With HSE06, we obtain for Al5P3As2 in R3m, no. 160 a CBM effective mass of 0.32 m₀.
With r²SCAN+D3(BJ)-ATM, we obtain for InAl3Ba2Se4Te4 in Pm, no. 6 a CBM effective mass of 0.47 m₀.
Calculations on Zn4Mg4S7Se in P3m1, no. 156 with r²SCAN+SOC yield a CBM effective mass of 0.22 m₀.
With r²SCAN, we obtain for Cd2Pb2SSe3 in R3m, no. 160 a CBM effective mass of 0.20 m₀.